formula	symmetry	case	functional	remark	result
surface reaction CH₃OH_ads → CH₂OH_ads + H_ads on Mo(321) with 6.3 × 10¹⁴ cm⁻² of preadsorbed Br	-	1.11 nm² cell	optB88-vdW//rev-vdW-DF2	the same calculation in rev-vdW-DF2 missed its lab check on clean surfaces' barriers; the layer rearranges into a higher form than its reference, and a lower one may exist; any barrier to entering the layer is left out	energy of the transition state relative to the gas-phase reactant 0.33 eV
amorphous In-Zn-O with In:Zn = 1:5	-	Zn atom (bonded to 4 O at 1.93 to 2.06 Å) (the higher in coupling of 2 such), defect-free, quenched sample 4	LAK on r²SCAN geometries	such values missed their lab check; a learned potential made the glass	quadrupole coupling C_Q of ⁶⁷Zn 17.7 MHz
monoclinic HfO₂	P2₁/c	pair made of an O-site vacancy and a Sc atom occupying a Hf lattice site, on the O site with 3 Hf neighbours at a mean 2.08 Å, net spin 1 μB at charge +2 and 0 μB at charge +1	HSE06	the host itself traps this carrier about as well	transition level above valence band (+2/+1) 0.25 eV; transition level below conduction band (+2/+1) 5.46 eV
amorphous In-Zn-O with In:Zn = 1:1	-	O atom (bonded to 3 In and 1 Zn; 3.49 Å from the defect) at an O vacancy with one H 4.6 Å away (charge -1; as H on metal; the missing O was bonded to 3 In and 1 Zn; the metals nearest to the vacant site are In at 1.7 Å, In at 2.3 Å, In at 2.5 Å, In at 2.5 Å and Zn at 3.5 Å)	LAK on r²SCAN geometries	such values missed their lab check; a learned potential made the glass; it may ionize in a larger cell; metals trap two of the electrons, and in HSE06 such forms are almost never as stable as charge +1	quadrupole coupling C_Q of ¹⁷O -2.36 MHz
amorphous Ga-Zn-O with Ga:Zn = 5:1	-	O atom (of a hydroxyl; neighbours Ga at 2.06 Å (which has 6 O), Zn at 2.07 Å (4 O), Ga at 2.25 Å (5 O); H at 0.971 Å; 0.97 Å from the defect) at interstitial H (charge +1; as a hydroxyl; nearest metals Ga at 2.3 Å, Zn at 2.3 Å, Ga at 2.6 Å, Ga at 2.7 Å and Ga at 2.8 Å)	HSE06 on r²SCAN geometries	such values missed their lab check; a learned potential made the glass; includes a lasting rearrangement of the glass	quadrupole coupling C_Q of ¹⁷O -6.27 MHz; field-gradient asymmetry η 0.51
precursor complex for the gas-phase WOCl₄ + GeH₂ → WO(GeH₂Cl)Cl₃ insertion	-	singlet	ωB97X-D3(BJ)	-	W-Cl distance (bond that the reaction breaks) 2.66 Å; W-Cl Mayer bond order (bond that the reaction breaks) 0.42; W-Ge distance (bond that the reaction forms) 3.18 Å; W-Ge Mayer bond order (bond that the reaction forms) 0.20; Ge-Cl distance (bond that the reaction forms) 2.32 Å; Ge-Cl Mayer bond order (bond that the reaction forms) 0.69
surface-hydroxylated m-ZrO₂(1̄11) (4.5 OH_br/nm²)	-	C atom (in C6H17HfN2O; bonded to 2 H, N and C; one of 2 alike) of the adsorbed product of the step O-Hf(NEtMe)3* + H2O → O-Hf(NEtMe)2(OH)* + HNEtMe (earlier: Hf(NEtMe)4 binds at O-H and loses NEtMe as HNEtMe), coverage 0.75 per nm²	PBEsol ΔSCF on r²SCAN+rVV10 geometries	its lab check passed, but had no case like this; the product may have lower forms	core-level C 1s binding energy (from the vacuum level of the adsorbate-free surface, calibrated to one measured line) 290.36 eV
WSi2	I4/mmm	Hf migration by the vacancy mechanism, on W's site, paired with a vacancy of W	PBEsol on r²SCAN geometries	not checked against measurements; an upper bound; activation energies built on it missed their lab check	migration barrier (within the (001) plane) 6.79 eV; upper bound on the migration barrier (in all three dimensions) 9.65 eV; top of the highest hop in which the guest moves (above the lowest guest-vacancy pair) 4.97 eV
interstitial C near the interface of SiO2 on 4H-SiC(1-100)	-	6.2 Å into the 4H-SiC from interface 2, bonded to 1 C + 2 Si at charge +2, bonded to 4 Si at charge -2	HSE06	one site in one model; the defect moves or rebonds away from this site; its depth differs with its charge; this method missed its lab check	effective correlation energy U (charge -1) 0.63 eV
IrSi	Pnma	Ag atom occupying a Si lattice site, rich limits set by the pure elements or spontaneous vacancies, ignoring other compounds	PBEsol on r²SCAN geometries	not checked against measurements	solution energy (Ir-rich, Ag from bulk Ag) 2.04 eV; solution energy (Si-rich, Ag from bulk Ag) 3.49 eV
Al7BN8	Cm	Cd on B's site, an ordered alloy	DD-RSH-CAM	a charge may not be stable; the carriers may be the host's own; a further charge may be stable; this method missed its lab check	lowest stable charge -3 e
beta-Si₃N₄	-	pair made of a Hf atom occupying a Si lattice site and a C atom occupying a Si lattice site, net spin 0 μB at charge -2 and 1 μB at charge -3	HSE06	it has rearranged away from the named sites; such energies were too low in their lab check	vertical emission energy if radiative (electron capture at charge -2) 0.26 eV; vertical photoionization energy (electron release from charge -3) 1.99 eV; vertical emission energy if radiative (hole capture at charge -3) 3.77 eV; vertical photoionization energy (hole release from charge -2) 5.51 eV
gaseous SbCl3(PMe3)	-	name: trichloro(trimethylphosphine)antimony	PBE0-D3(BJ)//ωB97X-D3(BJ)	not checked against measurements	vertical ionization energy 8.69 eV; adiabatic ionization energy (the cation is in loosely held pieces) 7.76 eV; adiabatic electron affinity 1.40 eV; anion vertical detachment energy 2.50 eV
Ir(111) (clean surface)	-	C atom (bonded to O and Co, and to Ir of the surface; one of 4 alike) of intact adsorbed dicobalt hexacarbonyl tert-butylacetylene, coverage 0.63 per nm²	r²SCAN ΔSCF on r²SCAN+rVV10 geometries	its lab check passed, but had no case like this; partly dissociated, with a bond stretched by over 18%; at best metastable, as a reacted form is lower	core-level C 1s binding energy (from the Fermi level, calibrated to one measured line) 285.63 eV
F/Si(100)-(2×1) (two F per dimer, one on each atom)	-	recoil ejection of SiF from the surface, kick 50° from the outward normal at a random open azimuth to the group SiF as a whole, which has 3 Si-Si bonds to the surface and whose Si lies 1.51 Å below the highest atom, 1.18 nm² cell at 0 K, one trajectory after a recoil of 7.925 eV	r²SCAN molecular dynamics	may be off, as the trajectory didn't conserve energy well	gain in potential energy (at 15.67 fs) 1.80 eV; gain in potential energy (at 31.3 fs) 3.60 eV; gain in potential energy (at 60.36 fs) 5.41 eV; gain in potential energy (at 96.18 fs) 6.29 eV; gain in potential energy (at 148.48 fs) 6.12 eV; gain in potential energy (at 194.25 fs) 5.76 eV
a 5-atom Zn cluster on α-cristobalite SiO2(101) with 2.4 OSiMe3 and 2.4 OH per nm²	-	lowest form found, unreacted with the surface	PBEsol	the same calculation in r2SCAN+rVV10 missed its lab check; an atom lies within the surface; includes the cost of raising sunken adatoms to the surface	binding energy per atom against isolated adatoms (positive if bound) 0.36 eV; energy to detach one atom as an isolated adatom 0.38 eV
Al3Sc	Pm-3m	randomly placed W atoms on Al sites, 12.0 per 100 lattice sites, or 16% of the Al sites	LDA on PBEsol geometries	-	density of states at the Fermi level 0.48 states/(eV atom)
Ga replacing Si near the interface of Si₃N₄ on the polar Al₀.₂₅Ga₀.₇₅N surfaces	-	5.6 Å into the amorphous Si3N4 from interface 1, the metal face, (0001), of Al0.25Ga0.75N against Si3N4, at a site bonded to 4 N	HSE06	one site in one model	net spin moment (charge state -1) 0.00 μB; length of the Ga atom's shortest bond, to N (charge state -1) 1.816 Å; intrinsic atomic orbital (IAO) charge of the Ga atom (charge state -1) 0.95 e
surface step Ru(acac)3* → Ru(CH₃C(O)CHC(CH₂)O)(acac)2* + H* on a slab of Ru(101̄5) carrying 5.9 preadsorbed NH per nm²	-	1.69 nm² cell, acac: acetylacetonate	RPBE//rev-vdW-DF2	the layer rearranges into a higher form than its reference, and a lower one may exist; the search may have missed a lower arrangement of the layer	energy of the transition state relative to the gas-phase reactant 3.11 eV; energy of the transition state less that on the clean surface, both relative to the gas 3.82 eV
BN	F4̄3m	B antisite on the N site, net spin 0 μB at charge +2 and 1 μB at charge +1	DD-r²SCAN	a lower electronic state was found; the spin is unsure; such values missed their lab check	emission width at 0 K (electron capture at charge +2) 0.59 eV
bare GaN(10-10)	-	Cl atom (bonded to Cl) of intact adsorbed Cl2, coverage 1.01 per nm²	r²SCAN+rVV10	at best metastable, as a reacted form is lower	bond length Cl-Cl 2.21 Å; height above the adsorbate-free surface's top heavy atom 3.8 Å
CH₃N(CH₃)CHCH₂/NiAl(100) (Al-terminated)	-	-	detailed balance with unit sticking on r²SCAN+rVV10//rev-vdW-DF2	the same calculation in rev-vdW-DF2 missed its lab check on binding energies	log10 of the desorption rate constant in s⁻¹ (200 °C) -8.4; log10 of the desorption rate constant in s⁻¹ (300 °C) -3.6; log10 of the desorption rate constant in s⁻¹ (400 °C) -0.2
4H-SiC	-	pair made of a S atom occupying a C lattice site and a Mg atom occupying a Si lattice site, 4H polytype, charge +1, spin 1/2, on the quasi-cubic site of C and the quasi-cubic site of Si, about C1 symmetry, nucleus: Si with 4 C at 1.85 to 1.90 Å, 1.85 Å from the atom with the most spin	DD-PBE0 on HSE06 geometries	the isotropic part lacks core polarization	isotropic ²⁹Si hyperfine coupling a 21.6 MHz; axial ²⁹Si hyperfine coupling b (A∥ = a + 2b) -0.26 MHz
Zn4SeS3	P-43m	Si on S's site, an ordered alloy	HSE06	-	emission width at 300 K (hole capture at charge -1) 0.37 eV
amorphous Si₂N₂O terminated by 1.7 NH₂, 3.4 OH and 3.4 NH per nm²	-	recoil ejection of O from the surface, kick along the outward normal to the O atom, which has 2 O-Si bonds to the surface and lies 2.79 Å below the highest atom, 1.18 nm² cell at 0 K	r²SCAN+rVV10 on r²SCAN geometries	not checked against measurements; a learned potential made the glass	frozen-atom removal energy (to take neutral O far away with every atom frozen) 9.60 eV
single Sb adatom at a triangular-microfacet step edge (B step) on the (0001) face of Ti	-	-	transition-state theory on PBEsol	the same calculation in r2SCAN+rVV10 missed its lab check on barriers; the program warned about an electronic state	rate per path of hopping on the terrace (25 °C) 5.3e+10 s⁻¹
F occupying the oxygen site in underdense a-InGaZnO₄ (ρ = 4.75 g cm⁻³)	-	at an O site originally bonded to Ga at 1.83 Å, Zn at 2.00 Å, In at 2.06 Å	HSE06 (relaxed in HSE06)	a learned potential made the glass; not checked against measurements; one site in one model	Fermi level, counted upwards from the conduction band minimum, at which the ion takes two electrons and parts into a neutral O vacancy and a distant ion (charge +1) 0.04 eV
amorphous In-Ga-Zn oxide (In:Ga:Zn = 3:1:2)	-	O atom (bonded to 3 In and 1 Zn; 3.62 Å from the defect) at interstitial H (charge -1; as a hydroxyl; nearest metals Ga at 2.3 Å, In at 2.6 Å, In at 2.8 Å, In at 2.8 Å and Ga at 3.0 Å)	LAK on r²SCAN geometries	such values missed their lab check; a learned potential made the glass; it may ionize in a larger cell; metals trap two of the electrons, and in HSE06 such forms are almost never as stable as charge +1; the sign means little, as η is near 1	quadrupole coupling C_Q of ¹⁷O 1.14 MHz
Re on Ru's site in amorphous Ru50Ti50	-	mean over sites	PBEsol on r²SCAN geometries	not checked against measurements; a learned potential made the glass	substitution energy (against bulk Re and bulk Ru) 0.55 eV
2H-MoS2	P63/mmc	C on S's site next to Cl on S's site, 2H polytype, at the measured lattice, charge -1, atom: Cl with 3 Mo at 2.56 Å, 1 C at 2.81 Å and 8 S at 3.19 to 3.30 Å, part of the defect	HSE06 ΔSCF on r²SCAN geometries	such values missed their lab check, which had only other elements	core-level Cl 2p binding-energy shift (relative to Cl on S's site at charge +1) -1.83 eV
Ta2AlC	P63/mmc	Sn on Ta's site	r2SCAN	not checked against measurements	solution energy (against bulk Sn and bulk Ta) 4.03 eV
interstitial Co in amorphous GeS₂	-	charge 0, mean over cells' lowest sites	r2SCAN	not checked against measurements; a learned potential made the glass; the guest binds to a flaw of the glass in some cells	solution energy (against bulk Co) -0.51 eV; solution energy (against a free Co atom) -5.14 eV